Simulation summary

compound, symmetry, system, theory, remark, substitution energy [eV]
Hf4S3Se5, P3m1, "selenium-site phosphorus (site 4 of 5), 1 out of 20", rVV10, -, 1.73
B3 magnesium selenide, -, "magnesium-site tellurium, 1 out of 27", HSE06, doubtful: it includes the strain energy of another functional's geometry, 4.32
B11 TiAg, P4/nmm, "Au substituting for Ti, 1 in 16", r2SCAN+SOC, doubtful: it includes the strain energy of another functional's geometry, 0.18
CuCoTi2, P4mm, "titanium-site niobium (next to 2 Co, 4 Cu and 8 Ti), 1 out of 16", SevenNet-l3i5 (machine-learned potential), doubtful: it relaxed to a cell whose proportions differ from the given one's by over 8%, 0.43
Ca4N2ClI, R-3m, "nitrogen-site carbon, 1 out of 8", PBEsol, -, 4.06
Al2ZnBa2, C2/m, "zinc-site mercury, 1 out of 7", r2SCAN+SOC, doubtful: it includes the strain energy of another functional's geometry, -0.49
stannite-type copper zinc germanium selenide, -, "copper-site iridium, 1 out of 8", LDA, doubtful: it includes the strain energy of another functional's geometry, 2.25
Y4C2Te, P2_1/m, "tellurium-site iodine, 1 out of 4", r2SCAN+SOC, doubtful: it includes the strain energy of another functional's geometry, 1.20
Ga4PdSc, P2_1/m, "gallium-site cadmium (10-fold site), 1 out of 16", HSE06, -, 0.53
beta1-Cu3Al, Fm-3m, "Ru substituting for Cu (next to 4 Al and 4 Cu), 1 in 24", r2SCAN, doubtful, -0.23
CoFe5, P4/mmm, "cobalt-site copper, 1 out of 4", mBEEF, doubtful: it includes the strain energy of another functional's geometry, 1.06
Al2Cu2Pd2ZrHf, P-4m2, "aluminum-site gallium (site 1 of 2), 1 out of 8", SOGGA11, doubtful: it includes the strain energy of another functional's geometry, 0.34